Computed values

A neutral Br<sub>S</sub> center in LuSBr (Pmmn) (24-atom supercell, referenced to the pure elements) was studied in PET-OMat-S+D3(BJ) (machine-learned potential), where its energy of formation equals 1.16 eV.
Within DFT-PBEsol, a neutral v<sub>V</sub> center in V<sub>6</sub>IrAl (Pm-3) (32-atom supercell, referenced to the pure elements) is found to have an energy of formation of 3.05 eV.
Within PET-OMat-S (machine-learned potential), a neutral Pd<sub>Ag</sub> center in PdAgCu<sub>4</sub>Sn<sub>2</sub> (Pm) (32-atom supercell, referenced to the pure elements) is found to have an energy of formation of -0.84 eV.
A neutral Zn vacancy (site 1 of 5) in HgZn5S6 (P3m1) (36-atom cell, from the pure elements) was studied in r2SCAN+SOC, where its energy of formation equals 4.54 eV.
A neutral Sn<sub>Hf</sub> center in HfSnSe<sub>2</sub>Te<sub>2</sub> (P-3m1) (24-atom supercell, referenced to the pure elements) was studied in revTPSS (remark: doubtful: it includes the strain energy of another functional's geometry), where its energy of formation equals 2.61 eV.
A neutral Al-on-As antisite (site 6 of 7) in Ga3Al5As7Sb (Cm) (32-atom cell, from the pure elements) was studied in DFT (LDA) (remark: doubtful: it includes the strain energy of another functional's geometry), where its energy of formation equals 3.42 eV.
A neutral F interstitial in SrTiF5 (C2/c) (28-atom cell, from the pure elements) was studied in DFT (r2SCAN), where its energy of formation equals -3.73 eV.
A neutral Te-on-Pb antisite (next to 2 S and 4 Te) in Pb2STe (P-1) (32-atom cell, from the pure elements) was studied in hybrid DFT (HSE06) (remark: doubtful: it includes the strain energy of another functional's geometry), where its energy of formation equals 1.62 eV.
Within PET-OMAD-S (machine-learned potential), a neutral V<sub>Pd</sub> center (site 1 of 3) in Pd<sub>5</sub>Au<sub>2</sub>Cu (Pbam) (32-atom supercell, referenced to the pure elements) is found to have an energy of formation of 1.35 eV.
Within TM, a neutral H<sub>i</sub> center in Mg<sub>4</sub>Pt<sub>2</sub>Ag (R-3m) (28-atom supercell, referenced to the pure elements) (remark: doubtful: it includes the strain energy of another functional's geometry) is found to have an energy of formation of -0.09 eV.
A neutral V<sub>Cu</sub> center in Ag<sub>3</sub>Cu (P4/mmm) (Cu-rich limit, 32-atom supercell) was studied in DFT (r2SCAN), where its energy of formation equals 0.54 eV.
A neutral V<sub>Y</sub> center (next to 4 Ni and 4 Ru) in Y<sub>4</sub>RuNi<sub>3</sub> (P4/mmm) (32-atom supercell, referenced to the pure elements) was studied in DFT (r2SCAN), where its energy of formation equals 3.97 eV.